Simulation summary

Crystal, System, Functional, Remark, Result
non-crystalline Ga-Zn oxide of metal composition Ga:Zn = 1:1, "O atom (neighbours Ga at 1.86 Å (which has 4 O), Ga at 1.89 Å (4 O), Zn at 1.97 Å (4 O)), defect-free, quenched sample 8, 1 eV broadening, energy scale calibrated to ZnO's measured peak", r²SCAN with a full core hole, not checked against measurements; a learned potential made the glass, peak cross-section of the O K-edge absorption (1st of 4 peaks) 1.00 Mb; peak cross-section of the O K-edge absorption (2nd of 4 peaks) 1.12 Mb; peak cross-section of the O K-edge absorption (3rd of 4 peaks) 0.36 Mb; peak cross-section of the O K-edge absorption (4th of 4 peaks) 0.35 Mb
InGaZnO₄ (indium gallium zinc oxide), "O primary knock-on atom (PKA), layered, Ga/Zn-ordered structure, axes b < a < c, bonded to 3 In and 1 Zn, 182-atom cell at 0 K, kicked about 3° off [001], 60° from pointing at a bonded neighbour, on a line that passes 1.7 Å from the Zn atom 4.1 Å ahead", r²SCAN molecular dynamics, "this method missed its lab check in oxides; may be off, as a trajectory didn't conserve energy well", "threshold displacement energy (for any lasting damage) 13.7 eV; threshold displacement energy (for a Frenkel pair, not necessarily of the struck atom) 13.7 eV"